Calculations on a surface Ru atom (bonded to 6 Al and 4 Ru, and to W and Cl of the adsorbate; 0.2 Å above the adsorbate-free surface's top heavy atom; one of 2 alike) beside reacted WCl6 (split into Cl4W (on Al and Ru) and 2 × Cl (on Al and Ru)) on bare RuAl(110) (coverage 1.00 per nm²) with r2SCAN on r2SCAN+rVV10 geometries (remark: other products may be lower) yield a Bader charge of Ru (ground state) of -1.43 e and a Bader charge of Ru (with the core hole, counting its charge) of -1.36 e.
Calculations on a surface Ru atom (bonded to O and 9 Ru, and to 2 C and Ru of the adsorbate; 1.0 Å below the adsorbate-free surface's top heavy atom; one of 3 alike) beside intact adsorbed tricarbonyl(1,3-cyclohexadiene)ruthenium on Ru(0001) with a quarter monolayer of atomic oxygen adsorbed at hcp hollows in a (2×2) arrangement (coverage 0.99 per nm²) with r2SCAN on r2SCAN+rVV10 geometries yield a Bader charge of Ru (ground state) of 0.35 e and a Bader charge of Ru (with the core hole, counting its charge) of 0.03 e.